First-principles data

BEEF-vdW run on AgZn2Ga (space group P4/mmm) (remark: doubtful: the k-mesh, or the interpolation on it, may be too coarse) finished: D(E) averaged from about 0.4 eV below to about 0.4 eV above EF = 0.276 states/eV per atom
DFT-LDA run on orthorhombic Sn2In6Ag3Au5 (space group Pmm2) finished: D(E) averaged from about 0.4 eV below to about 0.4 eV above EF = 0.326 states/eV per atom